1. Pd7Ag2 (P-31m): SevenNet-l3i5 (machine-learned potential) (remark: without LO-TO splitting) highest Γ-point phonon frequency 181 cm^-1
2. BaSrY2F10 (C2/m): PBEsol (remark: doubtful: the cells may differ in a second way, such as a distortion that only some of them made, so their differences needn't come from the stated change) mixing enthalpy with respect to Immm SrYF5 and Immm BaYF5 -7.343 meV atom⁻¹
3. Sc8Ir4ZnIn (C2/m): r2SCAN cell volume per atom 19.6 Å³/atom
4. SrZnSi (P63/mmc): PET-OMAD-S (machine-learned potential) cell volume per atom 23.0 Å³/atom
5. VCrPd14 (P4/mmm), neutral vacant Pd site (site 4 of 5), supercell size: 32 atoms: r2SCAN D(E) averaged from about 0.4 eV below to about 0.4 eV above EF 1.145 states/eV per atom, spin polarization ratio near the Fermi energy 30.83 %, largest local spin magnetic moment μ_spin 3.335 μB
6. Bi2O2Se (bismuth oxyselenide) (C2/c), (001) surface, t_film = 5.7 Å: HSE06 mean nearest-neighbour distance 2.187 Å, geometric slab thickness excluding atomic radii 4.932 Å, minimum distance between any two atoms 2.045 Å
7. ordered MoS0.5Se1.5 (P3m1), neutral Se-on-S antisite, 24-atom cell, μi = μi(pure element): PET-OMat-S+D3(BJ) (machine-learned potential) energy of formation 0.45 eV
8. Mg2YPd5 (I4/mmm), In at the Mg position, substitution level 1/8: HSE06 D(E) averaged from about 0.4 eV below to about 0.4 eV above EF 0.269 states/eV per atom